adsorbed CH3OH → adsorbed CH2OH + adsorbed H on Ru(10-15) bearing 1.2 adsorbed chd per nm² (1.69 nm² cell, chd: 1,3-cyclohexadiene) was studied in optB88-vdW//rev-vdW-DF2 (remark: the same calculation in rev-vdW-DF2 missed its lab check on clean surfaces' barriers; the clean surface's cell may differ in width), where its energy of the transition state less that on the clean surface, both relative to the gas equals 0.34 eV.

Within rev-vdW-DF2, the reaction Rh(Me-amd)(CO)2* → Rh(CO)2* + Me-amd* on Rh(111) precovered with 1.9 Me-amd per nm² (1.57 nm² cell, Me-amd: N,N'-dimethylacetamidinate) (remark: this method missed its lab check on clean surfaces' barriers; the saddle has no imaginary mode on a rigid slab; the saddle is mainly another motion than the bond's breaking; it binds differently on the clean surface) is found to have an energy of the transition state less that on the clean surface, both relative to the gas of 0.03 eV.

Within optB88-vdW//rev-vdW-DF2, the ALD surface step MoO2Br2* + Al* → MoO2Br* + AlBr* on Mo(110) with 14.3 nm⁻² of preadsorbed Al (surface cell area 1.12 nm²) (remark: the same calculation in rev-vdW-DF2 missed its lab check on clean surfaces' barriers) is found to have an energy of the transition state less that on the clean surface, both relative to the gas of 1.54 eV.